First-principles data

## intermetallic CeCo₂Zn [#194]
DFT (r2SCAN) results
site magnetic moment (max.): 1.63 μ_B
μ$_{0M}$: 0.00 T
absolute spin polarisation at the Fermi level: 0.00 %

## CdP$_2$Sn chalcopyrite(001) surface
r²SCAN+rVV10 results
remark: may be polar
surface energy per unit area: 0.93 J m-2

## YTaN2 [Pnma], (102) surface
DFT (r2SCAN) results
WF: 2.50 eV

## intermetallic Gd$_2$Co$_2$Al(013) surface [Immm]
DFT (r2SCAN) results
WF: 3.54 eV

## scandium copper silicide (ScCu$_2$Si$_2$) [I4/mmm]
DFT (r2SCAN) results
volume: 14.5 A^3/atom

## Ba(C$_6$H$_4$O$_2$N)(NO$_3$) [P$\bar{1}$], ($\bar{1}$11) slab
r²SCAN+rVV10 results
surface energy per unit area: 0.27 J m-2

## lead nickel fluoride (PbNiF$_6$) [R$\bar{3}$]
DFT (r2SCAN) results
shear modulus μ: 27 GPa
Young's modulus: 63 GPa

## intermetallic LaAg$_2$Bi$_2$ [Cmcm]
r²SCAN+rVV10 results
calculated E$_{gap}$: 0.00 eV

## CuAl2-type BCr$_2$(101) surface, NSP calculation
DFT (r2SCAN) results
WF: 4.25 eV
experiment: BCr2 (phase not stated): work function 2.46 eV (thermionic emission)

## barium aluminum silicide (BaAl$_3$Si) [I4mm]
DFT (r2SCAN) results
incompressibility: 58 GPa

## silver copper selenide (AgCuSe$_2$) [C2/m]
r²SCAN+rVV10 results
shear modulus μ: 13 GPa
Young's modulus: 35 GPa

## CaCdF$_8$NaY [I$\bar{4}$m2]
AFQMC on cohesion (against r²SCAN) results
AFQMC correction to the cohesive energy: -0.03 eV/atom

## niobium iron phosphide (Nb$_4$FeP) [P4/nbm], (101) slab
DFT (r2SCAN) results
WF: 3.84 eV

## Cu3NbO4 [I-42m]
hybrid DFT (HSE06) results
calculated E$_g$^dir: 1.44 eV
calculated band gap with SOC: 1.35 eV

## intermetallic Mn$_4$Co$_5$Ga(001) surface [P4/mmm]
DFT (r2SCAN) results
surface energy per unit area: 2.01 J m-2

## AlO$_4$Sb [Cmmm]
AFQMC on cohesion (against r²SCAN) results
AFQMC correction to the cohesive energy: 0.01 eV/atom

## Ca$_2$P$_2$S$_6$ [P2$_1$/c]
r²SCAN+rVV10 results
volume: 21.7 A^3/atom

## intermetallic LaPdBi [F$\bar{4}$3m]
r²SCAN+rVV10 results
E$_{form}$: -1.09 eV/atom

## Sc$_2$SiTe [R$\bar{3}$m]
DFT (r2SCAN) results
volume: 23.2 A^3/atom

## Al$_4$CO$_4$(021) surface [Cmc2$_1$]
DFT (r2SCAN) results
remark: may be polar
surface energy per unit area: 1.90 J m-2

## YCo2GaC [Cmcm]
DFT (r2SCAN) results
E$_{form}$: -0.34 eV/atom

## K$_2$P$_2$S$_6$ [Immm]
DFT (r2SCAN) results
E$_{form}$: -0.80 eV/atom

## AsLiO$_6$Te [P312]
hybrid DFT (HSE06) results
calculated E$_g$^dir: 4.97 eV

## intermetallic ScAu$_2$ [I4/mmm]
the RPA on the bulk modulus (on r²SCAN's orbitals) results
bulk modulus in the random-phase approximation: 137.4 GPa

## ceria (CeO2) [Fm-3m]
the relaxation of a second structure type (r²SCAN) results
calculated E$_g$^KS(rutile phase) − E$_g$^KS(initial phase): 0.14 eV
(V$_{rutile}$ − V$_{initial}$)/V$_{initial}$: 17.6 %

## Er3ScS6 [P21/m]
hybrid DFT (HSE06) results
remark: 4f moments left out
net magnetic moment μ: 0.00 μB per atom

## sodium barium phosphide (Na$_4$Ba$_3$P$_4$) [Immm]
r²SCAN+rVV10 results
crystal density: 3.69 g/cc
E$_{hull}$ (compound itself excluded from the hull): -4 meV per atom
cohesion energy: 3.22 eV/atom

## GaLa$_3$MgO$_8$Sr [Amm2]
hybrid DFT (HSE06) results
volume: 13.4 A^3/atom

## Fe$_5$O$_{16}$P$_4$ [P$\bar{1}$], double counting: following, bands: pbesol, kelvin: 600
PBEsol+DMFT at 600 K results
DMFT fractional weight of one magnetic ion species in the states at the poorer gap edge: 85 %

## bismuth indium telluride (BiIn$_3$Te$_2$) [P$\bar{3}$m1]
r²SCAN+rVV10 results
shear modulus μ: 21 GPa
Young's modulus: 55 GPa

## intermetallic PdAl$_2$ [Fm$\bar{3}$m]
revTPSS results
net magnetic moment μ: 0.00 μB per atom

## Al$_2$Li$_2$O$_6$Si [C222]
AFQMC on cohesion (against r²SCAN) results
AFQMC correction to the cohesive energy: 0.01 eV/atom